First-principles data

Task: estimate the ωB97M-V/C-PCM//B3LYP-D4 result for In–O bond cleavage in InCl$_{2}$(H$_{2}$O)-OIn(OH)$_{2}$(H$_{2}$O) (a cluster model of In$_{2}$O$_{3}$) by HF together with H$_{3}$O⁺ in aqueous solution (route starting with metal binding of the new group, in 1 M pre-associated etchant with 3 extra explicit solvent waters) (remark: this method missed its lab check; includes the metal's uptake of water; the metal may hold too few waters; forms with a further bridge, which can be much lower, were left out).
Answer: Gibbs free energy of the first transition state (In-F bond formation) relative to the separated reactants at 25 °C -123.0 kJ/mol, ΔG of the intermediate vs. separated reactants (bond intact, new ligand other than H2O on the metal, 25 °C) -162.3 kJ/mol, ΔG$_{TS2}$ relative to the free reactants (In-O breaking, T = 25 °C) -112.0 kJ/mol and ΔG of the product complex vs. separated reactants (25 °C) -129.8 kJ/mol

Q: What does GGA-PBEsol give for the band of the N-C stretch of CH3 bonded to N (mixed with the N-C stretch of CH2 bonded to C and N; one mode per cell) at the reacting site after the step O-H* + (O)2Hf(NEtMe)2* → (O)3Hf(NEtMe)* + HNEtMe (earlier: Hf(NEtMe)4 binds at O-H and loses NEtMe as HNEtMe, then the grafted group loses NEtMe as HNEtMe to another O-H) on SiO$_{2}$ (amorphous, surface OH: 4.1 nm⁻²) (1.5 nm² surface cell) (remark: not checked against measurements; one small patch, and a learned potential made the glass; the product may have lower forms)?
A: The out-of-plane IR intensity per cell is 0.8 km/mol.

Task: estimate the r2SCAN+rVV10 result for Sr-doped rock-salt CaO (4 Sr replacing Ca in 16 formula units) (single quasirandom atomic arrangement, relaxed to σ$_{ij}$ = 0) (remark: not checked against measurements).
Answer: energy referenced to 0.75 CaO and 0.25 SrO in the rock-salt structure 53.6 meV per formula unit

Q: What does HSE give for a Sc substitutional on Hf next to a Si substitutional on Hf in o-hafnium oxide (Pca2$_{1}$) (charge 0, spin 1/2, about C1 symmetry, nucleus: Sc with 7 O at 2.03 to 2.57 Å, part of the defect, 2.57 Å from the atom with the most spin) (remark: transition-metal guests' couplings missed their lab check; a lower, rearranged state exists; the electron may be partly the host's own)?
A: The Fermi contact hyperfine coupling of ⁴⁵Sc is -1.04 MHz and the ⁴⁵Sc dipolar hyperfine coupling constant T (A$_{∥}$ = a$_{iso}$ + 2T) is 1.00 MHz.

Q: What does r2SCAN on r2SCAN+rVV10 geometries give for a freestanding ZrO$_{2}$ membrane with (001) faces and 6 cation layers, derived from the antipolar orthorhombic Pbca polymorph (HF adsorbed on both surfaces at 2 per 53 Å² each, indexed to lattice parameters 10.1, 5.3 and 5.1 Å) (remark: not checked against measurements; sensitive to the arrangement of H)?
A: The absolute difference in E$_{vac}$ between the top and bottom surfaces is 0.00 eV.

Q: What does PBEsol on HSE06 geometries give for a Mg substitutional on Si next to a Mg substitutional on Si in 4H-silicon carbide (4H polytype, charge +1, spin 5/2, on the hexagonal site of Si and the quasi-cubic site of Si, about Cs symmetry, nucleus: C with 2 Si at 1.81 to 1.82 Å and 2 Mg at 2.06 to 2.08 Å, with the most spin) (remark: not a gapped ground state in this method)?
A: The carbon-13 contact hyperfine coupling is 7.00 MHz, the anisotropic ¹³C HFC A$_{aniso}$ (A∥ = A$_{iso}$ + 2A_aniso) is 7.84 MHz and the atomic spin population (Voronoi partitioning) is 0.604 electrons.

Task: estimate the r²SCAN result for Al migration along the hcp Ru (10$\bar{1}$2)[1$\bar{2}$10] symmetric tilt GB (remark: this method missed its lab check).
Answer: excess energy of Al on a substitutional site over the most favorable Al configuration there 0.00 eV, relative stability of the Al_Ru–V_Ru pair (energy above the most stable Al state there) 1.38 eV and energy of interstitial or interstitialcy Al above the most favourable Al configuration there 3.83 eV

Q: What does r2SCAN+rVV10//rev-vdW-DF2 give for the reaction Ni(dmap)2* → Ni(CH3N(CH3)CH2C(CH3)O)(dmap)* + H* on Al/Ni-terminated NiAl(110) precovered with 1.8 dmap per nm² (1.64 nm² cell, dmap: 1-dimethylamino-2-propoxide) (remark: the same calculation in rev-vdW-DF2 missed its lab check on clean surfaces' barriers; the barrier may be too high, as the path starts above the reactants' lowest state; the layer rearranges into a higher form than its reference, and a lower one may exist; the search may have missed a lower arrangement of the layer; it binds differently on the clean surface)?
A: The E$_{TS}$(covered) − E$_{TS}$(clean), both relative to the gas phase is 2.00 eV.

Task: estimate the r2SCAN+rVV10 result for a 6-atom Bi cluster on bare β-Si$_{3}$N$_{4}$(0001) (lowest-energy 2D structure, lying flat) (remark: the surface is metastable, as it has a lower form).
Answer: shortest Bi-Bi bond length in the cluster 3.16 Å, d$_{min}$ to surface N 2.18 Å, cluster net charge from Bader analysis 2.63 e, Hirshfeld net spin population N↑ − N↓ of the cluster 0.0 Bohr magnetons and adhesion energy relative to the free cluster frozen in its supported geometry (positive = bound) 15.86 eV

Q: What does r2SCAN+rVV10 give for the reaction GaMe3 → GaMe2* + Me* (dissociative adsorption) on bare TiN(100) (1.16 nm² cell) (remark: not checked against measurements; its electronic state is in doubt)?
A: The adsorption energy before reaction, E(adsorbed) − E(separated) is -1.57 eV and the reaction energy relative to the separated reactants is -0.91 eV.

Task: estimate the HSE06 on r2SCAN+rVV10 geometries result for HfO$_{2}$:(Si,Ce) in the polar Pca2₁ phase, on 3.12% and 3.12% of cation sites respectively (σ = 0, Hf$_{30}$SiCeO$_{64}$ SQS (one configuration), homogeneous P reversal through P4_2/nmc) (remark: not checked against measurements; the tetragonal structure is distorted).
Answer: energy barrier to polarisation reversal, ΔE$_{b}$ 32.1 meV per formula unit

Q: What does HSEsol give for Ga on Sb's site in zinc-blende GaSb (F-43m) (in its lowest form at each charge) (remark: not checked against measurements)?
A: The relaxation volume (charge state -2, electron reservoir at the VBM) is -8.1 Å³, the relaxation volume (charge state -2, electron reservoir at the CBM) is -53.8 Å³, the ∂E^f/∂ε$_{biax}$, (001) plane, tensile ε > 0, q = -2, E$_{F}$ = VBM is 33 meV/% and the linear coefficient of E$_{f}$(ε) for uniaxial stress in the [110] direction, ε > 0 in tension, charge state -2, ε$_{F}$ at the VBM is 16 meV/%.

Task: estimate the r²SCAN result for an O atom (bonded to 2 Ga and 2 Zn; 3.74 Å from the defect) at an O vacancy with one H 4.0 Å away (charge -1; as H on metal; the missing O was bonded to 1 Ga and 2 Zn; the metals nearest to the vacant site are Zn at 1.4 Å, Zn at 1.7 Å, Ga at 2.1 Å, Ga at 3.1 Å and Zn at 3.2 Å) in amorphous Ga-Zn mixed oxide with a molar Ga-to-Zn ratio of 1:2 (remark: not checked against measurements; a learned potential made the glass; metals trap two of the electrons, and in HSE06 such forms are almost never as stable as charge +1; without the cell's charged background, about 0.2 eV higher per unit of positive charge; with the core hole its sign may differ).
Answer: initial-state contribution to the O 1s binding energy shift from the average over O atoms in the defect-free film 0.41 eV and O 1s binding energy shift without final-state effects, relative to the same atom in the absence of the defect 0.08 eV

Q: What does r²SCAN give for vanadium (V, which isn't a vacancy) on Zn's site in zinc-blende ZnS (F-43m) (net spin 2 μB at charge +1 and 3 μB at charge 0) (remark: such values missed their lab check)?
A: The emission linewidth at 0 K for electron capture by the +1 charge state is 0.25 eV and the spectral width of the emission at T = 0 K (h⁺ capture, initial q = 0) is 0.25 eV.

Task: estimate the r²SCAN result for an extra Al atom in amorphous TiB2 (relaxed from the largest voids, mean over sites) (remark: not checked against measurements; a learned potential made the glass; the glass settled further at some sites; an estimate, as the glass settled further at some sites).
Answer: E$_{sol}$ vs. bulk Al 0.15 eV

Q: What does ωB97X-D3(BJ) give for the gas-phase reaction Nb(CH$_{3}$)$_{3}$Cl$_{2}$ + N$_{2}$H$_{4}$ → Nb(NH$_{2}$NH)(CH$_{3}$)$_{3}$Cl + HCl?
A: The Nb–N internuclear separation for the new bond in the first-listed product is 1.95 Å, the Nb–N Mayer bond order in the first product (new bond) is 1.31, the Hirshfeld charge q(Nb) in the first product is 0.76 e, the length of the new hydrogen–chlorine bond in the second reaction product is 1.28 Å and the MBO of the newly formed H–Cl bond in product 2 is 0.99.

Q: What does HSE give for a Si vacancy with added H near the interface of pseudomorphic Si0.75Ge0.25 on Si(001) (3.4 Å from interface 1 on the Si side) (remark: one site in one model)?
A: The total spin moment in charge state -2 is 1 Bohr magnetons, the shortest bond length of the H atom, to Si, charge state -2 is 1.489 Å, the Q(H) from IAO analysis, charge state -2 is -0.06 e and the maximum Hirshfeld spin moment on a single atom (Si), charge state -2 is 0.23 Bohr magnetons.

Task: estimate the optB88-vdW//rev-vdW-DF2 result for the reaction Ru(CO)4* → Ru(CO)3* + CO* on Ru/Si-terminated CsCl-type RuSi(110) precovered with 5.1 Cl per nm² (supercell area of 0.97 nm²) (remark: the same calculation in rev-vdW-DF2 missed its lab check on clean surfaces' barriers; the barrier may be too high, as the path starts above the reactants' lowest state; the saddle has no imaginary mode on a rigid slab; the layer rearranges into a higher form than its reference, and a lower one may exist; the clean surface's value is doubtful).
Answer: E$_{TS}$(covered) − E$_{TS}$(clean), both relative to the gas phase 0.49 eV

Task: estimate the RPBE//r2SCAN+rVV10 result for the removal of one surface atom as InI(g) on I/InP(110) with 12.2 I atoms nm⁻² adsorbed on the originally clean surface (1.47 nm² supercell) (remark: not checked against measurements; a lower structure may exist; a rebuilt layer, which a real surface needn't reach; an upper bound).
Answer: E$_{rem}$, lowest value among the sites found, any ligands sourced from the surface 0.06 eV

Q: What does r2SCAN+rVV10 on rescaled r2SCAN geometries give for the bound vacancy–iodine pair in platinum (Fm$\bar{3}$m) (remark: not checked against measurements; run without spin, though r2SCAN would give the crystal moments; the small cell strains the interstitial, raising its energy)?
A: The log₁₀ c$_{v}$ for 50% I trapping at 100 °C (c$_{v}$ in vacancies per host atom) is -79.8, the log₁₀ c$_{v}$ for 50% I trapping at 400 °C (c$_{v}$ in vacancies per host atom) is -44.4 and the log₁₀ c$_{v}$ for 50% I trapping at 800 °C (c$_{v}$ in vacancies per host atom) is -28.0.

Q: What does HISS give for a Sb substitutional on N in wurtzite aluminum nitride (total magnetization (μB): 0 for q = +4, 1 for q = +3, metastable minimum for q = +3) (remark: one charge is never the lowest (negative U); the spin is unsure; an unsure charge correction)?
A: The ΔQ (+4/+3) is 5.69 amu^½ Å and the maximum displacement of any atom between the q = +4 and q = +3 geometries is 0.45 Å.

Task: estimate the optB86b-vdW on r2SCAN geometries result for Bi on W's site in WN (Pm-3m) (rich limits set by the pure elements or spontaneous vacancies, ignoring other compounds) (remark: not checked against measurements).
Answer: Bi impurity formation energy in the W-rich limit, referenced to bulk Bi 6.28 eV and Bi impurity formation energy in the N-rich limit, referenced to bulk Bi 5.20 eV

Q: What does LAK on r2SCAN geometries give for a Ga atom (neighbours O at 1.82, 1.87 and 1.88 Å; H at 1.54 Å; nearest metal Ga at 2.72 Å; 1.54 Å from the defect) at an O vacancy with one H 3.5 Å away (charge -1; as H on metal; the missing O was bonded to 2 Ga and 1 Zn; the metals nearest to the vacant site are Ga at 1.3 Å, Ga at 1.8 Å, Zn at 2.1 Å, Ga at 3.2 Å and Ga at 3.5 Å) in amorphous Ga-Zn mixed oxide with a molar Ga-to-Zn ratio of 2:1 (remark: such values missed their lab check; a learned potential made the glass; metals trap two of the electrons)?
A: The ⁷¹Ga C_Q is -25.8 MHz and the EFG asymmetry parameter η is 0.31.

Q: What does transition-state theory on r2SCAN+rVV10 give for the reaction Si-O + NH3 → Si-NH2 + H-O of one molecule with one Si-O bond in CaMgSi$_{2}$O$_{6}$ glass (for a representative 1.68 Å bond between the Si under attack (bound to 4 O) and the leaving-group O (bound to 2 Si and 1 Ca, at 89° and 124° to the bond)) (remark: not checked against measurements; a learned potential made the glass; other bonds change too; may be several orders of magnitude too high; the search is unsure in glasses with a metal; the highest of 2 saddles; includes the molecule's move from another atom, where it may react more easily; rough, as the saddle's unstable mode wasn't resolved; no tunnelling or back reaction)?
A: The log10 of the rate constant in s⁻¹ from the pre-reaction complex at 25 °C is 3.5.

Q: What does r2SCAN with HSE06 band edges give for interstitial Fe in HfZrO4 (P21) (an ordered alloy, in the growth that favours it most, with chemical potentials relative to the elements of 0 eV for Fe) (remark: a lower state may be missing; the defect may not keep this charge in a larger cell; an unsure finite-size correction; not checked against measurements)?
A: The defect formation energy at the valence band maximum (q = +6) is -6.02 eV.

Task: estimate the ωB97M-V/SMD//B3LYP-D4 result for intermediate 1 in the scission of the Si-Ge bond of SiGe (cluster model Si(OH)F$_{2}$-GeH$_{3}$) by the OH⁻ anion in an aqueous medium (3 further explicit waters, etchant at 1 mol/L, associative path; at this point: adduct).
Answer: Wiberg bond order (WBO) of the silicon–germanium bond to the leaving group 0.85, IAO-derived charge of the silicon center 1.64 e and IAO charge on the leaving Ge 0.10 e

Task: estimate the r²SCAN result for a Ga atom (bonded to 4 O; 3.04 Å from the defect) at an O vacancy holding one H (charge +1; as H on metal; the missing O was bonded to 1 Ga and 2 Zn; nearest metals Zn at 1.7 Å, Zn at 2.0 Å, Ga at 2.9 Å, Ga at 3.0 Å and Ga at 3.4 Å) in amorphous Ga-Zn mixed oxide with a molar Ga-to-Zn ratio of 1:1 (remark: such values missed their lab check; a learned potential made the glass).
Answer: ⁷¹Ga C_Q 14.5 MHz and EFG asymmetry parameter η 0.69

Q: What does RPBE//r2SCAN+rVV10 give for the reaction HCl(g) → HCl(surface, split or whole) on Si(111), with one H on each top Si atom, after adsorbing 1.7 HCl per nm² (1.15 nm² cell) (remark: r2SCAN+rVV10 missed its lab check on metals; a rebuilt layer, which a real surface needn't reach)?
A: The integral reaction energy at this coverage, averaged from zero coverage is -0.10 eV and the mean energy of reaction for raising the coverage from 0.9 per nm² to this value is -0.23 eV.

Task: estimate the PBEsol on HSE06 geometries result for a F substitutional on N next to a P substitutional on N in alpha-gallium nitride (charge +1, spin 1/2, about C1 symmetry, nucleus: Ga with 3 N at 1.94 Å and 1 P at 2.25 Å, 3.6 Å from the atom with the most spin) (remark: this charge is never the stable one).
Answer: ⁶⁹Ga quadrupolar coupling constant C$_{Q}$ 5.18 MHz and atomic spin population (Voronoi partitioning) 0.010 electrons

Task: estimate the rev-vdW-DF2 on r2SCAN+rVV10 geometries result for the reaction Si-Si + NH3 → Si-NH2 + H-Si of one molecule with one Si-Si bond in non-crystalline SiOₓ of composition x = 1.75 (Si$_{40}$O$_{70}$ cell) (one bond (d = 2.3 Å) picked for its low-lying product, attacked Si with 3 O and 1 Si neighbours, leaving Si with 3 O and 1 Si neighbours at 110°, 110°, 111° to the bond) (remark: not checked against measurements; the glass is a bond-switching model).
Answer: pre-reactive complex energy relative to the separated reactants (free molecule and empty glass) 0.02 eV

Task: estimate the r²SCAN result for NbAl3 (I4/mmm) (D022 structure, in shear on (110) along [1-11], other stresses relaxed).
Answer: shear-induced dilatation at 1.4% shear strain 0.0 %, shear-induced dilatation at 3.5% shear strain 0.1 %, shear-induced dilatation at 7% shear strain 0.3 %, shear-induced dilatation at 10.5% shear strain 0.6 %, shear-induced dilatation at 14% shear strain 1.2 % and shear-induced dilatation at 17.5% shear strain 1.8 %

Task: estimate the HSE06 ΔSCF result for a Si atom (bonded to 4 C at 1.88 to 1.90 Å; 4.2 Å from the defect's centre; 6.8 Å into the 4H-SiC from the other interface) at interstitial H (charge +1; 7.3 Å into the 4H-SiC from the interface) in a stack of nitrided SiO2 on 4H-SiC(11-20) (remark: atoms' shifts narrowly missed their lab check; one small model of the interface; the frozen core made Si's shifts 12% too large in test molecules).
Answer: Si 2p core-level shift relative to the same atom in the defect-free structure 0.39 eV